First-principles data

LaCrTeO₆ (P3̄1c, trigonal), for T = 600 K by r2SCAN+U → frequency ω at which the normalized cumulative κL of 100 nm grains reaches 50% 83 cm^-1, frequency ω at which the normalized cumulative κL of 100 nm grains reaches 90% 326 cm^-1
NiSO₄ (Cmcm, orthorhombic), for T = 300 K by r2SCAN+U → frequency ω at which the normalized cumulative κL of 100 nm grains reaches 50% 117 cm^-1, frequency ω at which the normalized cumulative κL of 100 nm grains reaches 90% 229 cm^-1